AgAlHg₂S₄ in No. 121, sodium-for-aluminum substitution by r²SCAN, against HSE06's band edges → donor transition level below the conduction band minimum 1.02 eV, acceptor charge transition level referenced to the VBM 1.14 eV, deepest defect level measured from the nearest band edge 0.54 eV
ordered Ba₁.₇₅Sr₁.₂₅MoN₄ in No. 4, rhodium-for-molybdenum substitution by r²SCAN, against HSE06's band edges → donor transition level below the conduction band minimum 1.81 eV, acceptor charge transition level referenced to the VBM 2.12 eV, deepest defect level measured from the nearest band edge 1.26 eV
ordered Mg₀.₅Zn₀.₅Se in No. 115, arsenic-for-selenium substitution by r²SCAN+rVV10, against HSE06's band edges → donor transition level below the conduction band minimum 2.69 eV, acceptor charge transition level referenced to the VBM 1.22 eV, deepest defect level measured from the nearest band edge 1.22 eV
CuInSe₄Sn in No. 82, native copper interstitial by a hydrogen-like model (on r²SCAN's band mass) (remark: a hydrogen-like estimate) → donor transition level below the conduction band minimum 0.01 eV, deepest defect level measured from the nearest band edge 0.01 eV
Ag2(ClO4)(SCN) in C2/c, interstitial Zn by r²SCAN, against HSE06's band edges → donor transition level below the conduction band minimum 2.12 eV, deepest defect level measured from the nearest band edge 1.93 eV
AsInSeZn in No. 160, nickel in an interstitial position by r²SCAN+rVV10, against HSE06's band edges → donor transition level below the conduction band minimum 0.34 eV, deepest defect level measured from the nearest band edge 0.34 eV
realgar (As4S4) in P21/c, Pb on As's site by r²SCAN+rVV10, against HSE06's band edges → donor transition level below the conduction band minimum 2.08 eV, acceptor charge transition level referenced to the VBM 1.07 eV, deepest defect level measured from the nearest band edge 1.07 eV, peak emission energy Eem of the defect 1.01 eV, classical capture barrier 1.40 eV
HfO₂ in No. 29, sodium in an interstitial position by r²SCAN, against HSE06's band edges → donor transition level below the conduction band minimum 0.89 eV, acceptor charge transition level referenced to the VBM 5.20 eV, deepest defect level measured from the nearest band edge 0.89 eV
Se₂Zr in No. 164, magnesium in an interstitial position by a hydrogen-like model (on r²SCAN+rVV10's band mass) (remark: a hydrogen-like estimate) → donor transition level below the conduction band minimum 0.01 eV, deepest defect level measured from the nearest band edge 0.03 eV
AlBBaO₄ in No. 8, nickel-for-aluminum substitution by r²SCAN, against HSE06's band edges → donor transition level below the conduction band minimum 5.19 eV
GeHf₃O₈ in No. 121, lithium in an interstitial position by r²SCAN, against HSE06's band edges → donor transition level below the conduction band minimum 1.35 eV, deepest defect level measured from the nearest band edge 1.35 eV, acceptor charge transition level referenced to the VBM 5.03 eV
Bi₂O₄Sr in No. 12, germanium-for-bismuth substitution by r²SCAN+rVV10, against HSE06's band edges → donor transition level below the conduction band minimum 1.44 eV, acceptor charge transition level referenced to the VBM 2.29 eV, deepest defect level measured from the nearest band edge 1.44 eV, peak emission energy Eem of the defect 0.98 eV, classical capture barrier 0.22 eV
Bi₄O₁₂Si₃ in No. 220, bromine in an interstitial position by r²SCAN, against HSE06's band edges → donor transition level below the conduction band minimum 3.97 eV, acceptor charge transition level referenced to the VBM 1.36 eV, deepest defect level measured from the nearest band edge 1.36 eV
Ba₅O₁₄Sc₆ in No. 36, magnesium-for-scandium substitution by r²SCAN, against HSE06's band edges → donor transition level below the conduction band minimum 3.87 eV
GeIn₄S₄ in No. 205, mercury-for-indium substitution by r²SCAN, against HSE06's band edges → donor transition level below the conduction band minimum 1.33 eV, acceptor charge transition level referenced to the VBM 0.68 eV, deepest defect level measured from the nearest band edge 0.68 eV, peak emission energy Eem of the defect 1.11 eV, classical capture barrier 0.83 eV
MgAs2 in I4122, Zr on As's site by r²SCAN, against HSE06's band edges → donor transition level below the conduction band minimum 0.73 eV, acceptor charge transition level referenced to the VBM 0.76 eV, deepest defect level measured from the nearest band edge 0.73 eV, peak emission energy Eem of the defect 0.59 eV, classical capture barrier 0.47 eV